## Ag1 Cl5 Cs1 Pu1 (C2/c)
r2SCAN+U results
magnetization: 0.21 T

## Cu4 F5 O1 (Pmn2₁)
r2SCAN results
magnetization: 0.30 T
spin polarisation at the Fermi level: -100 %